Task: estimate the r2SCAN result for BiFe₄Sb₁₂ in Im3̄.
Answer: electrons per atom (filled shells, Sb 5s) 1.7, band centre from the Fermi level (filled shells, Sb 5s) -9.26 eV, electrons per atom (filled shells, Sb 5p) 3.3 and band centre from the Fermi level (filled shells, Sb 5p) -3.07 eV

Task: estimate the r2SCAN result for Ag₃Y₅ in P4/mmm.
Answer: states at the Fermi level per eV per atom of its element (Y 4d) 0.73 and states at the Fermi level per eV per atom of its element (Ag 4d) 0.047

Task: estimate the r2SCAN+rVV10 result for ScCe₂Rb₂S₆ in C2/m.
Answer: mean Bader basin volume (Rb) 28.6 Å³, mean Bader basin volume (Ce) 19.2 Å³, mean Bader basin volume (Sc) 10.4 Å³ and mean Bader basin volume (S) 33.6 Å³

Q: What does r2SCAN give for Zn₅Au₆Ag in Cmmm?
A: The states at Fermi level with spin-orbit coupling is 0.23 per eV per atom.